Computed values

Calculations on the (11-20) surface of BaIrNiCu (R3m) (4.2 Å film) with rMS-RPBEl yield a net moment of 0.22 μB/atom.
Calculations on the neutral O interstitial (O$_{\mathrm{i}}$) in Sr$_{2}$PdAg (P2$_{1}$/m) (32-atom cell, μ$_{i}$ = μ$_{i}$(pure element)) with BEEF-vdW (remark: doubtful: it includes the strain energy of another functional's geometry) yield a defect formation energy of -4.05 eV.
Calculations on a neutral Ba interstitial (Ba$_{\mathrm{i}}$) in BaNbAs (P4/nmm) (48-atom cell, μ$_{i}$ = μ$_{i}$(pure element)) with PET-OMat-S (machine-learned potential) yield a defect formation energy of 2.19 eV.
With r2SCAN+D3(BJ)-ATM, we obtain for the (101) surface of Sc5CuZn4 (P4/mmm) (9.6 Å film) a density of states within about 0.2 eV of the Fermi level of 0.862 states/eV per atom.
Calculations on Br at the Se position (Br$_{\mathrm{Se}}$) in Hf$_{4}$SnC$_{2}$Se (P-6m2) (substituted fraction x = 1/4) with HSE12s yield a density of states within about 0.4 eV of the Fermi level of 0.256 states/eV per atom.
Calculations on P at the O position (P$_{\mathrm{O}}$) (site 3 of 4) in CaZrTi$_{2}$O$_{7}$ (C2) (substituted fraction x = 1/21) with HSEsol yield a calculated widest gap near the Fermi level of 1.819 eV, a calculated gap between filled and empty levels of 1.819 eV, a net spin moment of the cell of 1 μB and a largest spin moment on one atom of 0.460 μB.
With WC, we obtain for C at the N position (C$_{\mathrm{N}}$) (site 2 of 7) in Al$_{3}$B$_{4}$N$_{7}$ (R3m) (x_C = 14.3%) a calculated gap between filled and empty levels of 0.000 eV.
With r2SCAN meta-GGA, we obtain for Cr at the Re position (Cr$_{\mathrm{Re}}$) in Cs$_{3}$ReO$_{4}$ (Imm2) (substituted fraction x = 1/4) a net spin moment of the cell of 1 μB and a largest spin moment on one atom of 0.809 μB.
With r2SCAN meta-GGA, we obtain for Al at the Zn position (Al$_{\mathrm{Zn}}$) in Sr$_{3}$ZnN (R-3m) (substituted fraction x = 1/7) a substitution energy of -0.16 eV.
Calculations on Bi at the Te position (Bi$_{\mathrm{Te}}$) (6-fold site) in La$_{2}$Te$_{3}$MoO$_{12}$ (Pnma) (substituted fraction x = 1/12) with HLE17 yield a net spin moment of the cell of 1 μB and a largest spin moment on one atom of 0.386 μB.
With DFT (PBEsol), we obtain for YIr3B2 (P6/mmm) a bulk modulus of 267 GPa.
Calculations on a (110)-oriented KAg$_{3}$Te$_{2}$ surface (C2/m) (13.0 Å thick layer) with r2SCAN meta-GGA yield a surface energy of 0.29 J/m2.
Calculations on a neutral In vacancy (V$_{\mathrm{In}}$) (5-fold site) in In$_{2}$Ga$_{2}$S$_{3}$Se$_{3}$ (Cm) (30-atom cell, μ$_{i}$ = μ$_{i}$(pure element)) with rVV10 yield a defect formation energy of 2.18 eV.
Calculations on the (110) surface of VTc (Pm-3m) (10.6 Å film) with r2SCAN meta-GGA yield a mean distance to the nearest neighbour of 2.537 Å, a distance between the film's outermost nuclei of 8.329 Å and a shortest distance between two atoms of 2.506 Å.
With DFT (PBEsol), we obtain for a neutral P vacancy (V$_{\mathrm{P}}$) (site 3 of 4) in InAl$_{5}$P$_{4}$As$_{2}$ (Pm) (24-atom cell, μ$_{i}$ = μ$_{i}$(pure element)) a defect formation energy of 2.75 eV.
Calculations on a (001)-oriented LaAl$_{3}$O$_{6}$ surface (C2/c) (5.4 Å thick layer) with PBEsol+D3(BJ) (remark: doubtful: it includes the strain energy of another functional's geometry) yield a surface energy of 1.69 J/m2.
With EAM (force field), we obtain for Ta4Pt (I4/m) a bulk modulus of 189 GPa.
With HSEsol, we obtain for Ge at the Si position (Ge$_{\mathrm{Si}}$) in CaMnFeSi$_{2}$ (I-4m2) (x_Ge = 25%) a density of states within about 0.4 eV of the Fermi level of 0.344 states/eV per atom, a spin polarisation near the Fermi level of -5.56 %, a net spin moment of the cell of 13.61 μB and a largest spin moment on one atom of 3.924 μB.
Calculations on a (10-10)-oriented film of Cs$_{2}$LaAgI$_{6}$ (thickness ≈ 7 Å, Br substituted for the outermost I) with SG4 yield an ionization energy of 4.98 eV.
With HSE06 hybrid DFT, we obtain for CdZn2S2Se (R3m) a calculated band gap of 1.75 eV.
With HSE06 hybrid DFT, we obtain for Ir at the Pt position (Ir$_{\mathrm{Pt}}$) (next to 8 Cu and 4 Mo) in Mo$_{3}$Pt$_{2}$Cu$_{3}$ (P-4m2) (substituted fraction x = 1/8) a density of states within about 0.4 eV of the Fermi level of 0.437 states/eV per atom.
Calculations on a neutral Ga vacancy (V$_{\mathrm{Ga}}$) in Sr$_{3}$TaGa$_{2}$O$_{9}$ (P-3m1) (30-atom cell, μ$_{i}$ = μ$_{i}$(pure element)) with MS1 (remark: doubtful: it includes the strain energy of another functional's geometry) yield a defect formation energy of 9.99 eV.
With HSE06 hybrid DFT, we obtain for a neutral Cu vacancy (V$_{\mathrm{Cu}}$) in Pt$_{4}$PdCu$_{4}$ (I4/mmm) (supercell of 27 atoms) a density of states within about 0.4 eV of the Fermi level of 0.496 states/eV per atom.
With r2SCAN meta-GGA, we obtain for Zn at the Fe position (Zn$_{\mathrm{Fe}}$) in SrFe$_{2}$P$_{4}$ (I4/mmm) (substituted fraction x = 1/8) a lattice constant a of 6.690 Å, a lattice constant c of 5.374 Å, a mean distance from the doped site to its 4 nearest neighbours of 2.341 Å and a change in volume per atom of 3.710 %.